First-principles data

PBEsol on r2SCAN+rVV10 geometries gives an isolated slab with 6 metal-atom layers built from bulk P42/nmc HfO$_2$ in the (001) orientation (indexed on a 3.6 × 3.6 × 5.2 Å cell, with 1 × (O replaced by 2 Cl) on each face per 25 Å² cell) (remark: not checked against measurements; the film left that phase as it relaxed, and what it became depends on the search) an excess energy normalised to surface area, averaged over both sides, taking the crystal and free HCl and H$_2$O at 0 K as zero of 0.661 J/m2, a total energy referenced to the monoclinic (P21/c) bulk crystal and isolated HCl and H$_2$O at T = 0 K of 309.7 meV per cation, a ΔE$_{rxn}$ per O exchanged for 2 Cl (clean-slab reference, HCl consumed, H$_2$O formed, negative if favored) of -1.242 eV and a magnitude of the vacuum-level step across the film of 0.99 eV.

r2SCAN on r2SCAN+rVV10 geometries gives a slab model of the orthorhombic Pca21 Hf$_{0.5}$Zr$_{0.5}$O$_2$ (010) surface (free-standing, 2 cation layers) (polar axis c, Hf and Zr in alternate planes, bare) (remark: not checked against measurements; the film left that phase as it relaxed, and what it became depends on the search) a slab energy in excess of the bulk crystal divided by the total area of both surfaces of 1.732 J/m2, an excess energy over the monoclinic bulk crystal (space group P21/c) of 1490.6 meV per cation and a magnitude of the vacuum-level step across the film of 0.00 eV.

one-shot HSE06 on r2SCAN+rVV10 orbitals and geometries gives a slab model of the orthorhombic Pca21 ZrO$_2$ (001) surface (free-standing, 7 cation layers) (polar axis c, bare, faces named by its polarization as cut) (remark: not checked against measurements; the film left that phase as it relaxed, and what it became depends on the search) a slab energy in excess of the bulk crystal divided by the total area of both surfaces of 1.332 J/m2 and an excess energy over the monoclinic bulk crystal (space group P21/c) of 379.3 meV per cation.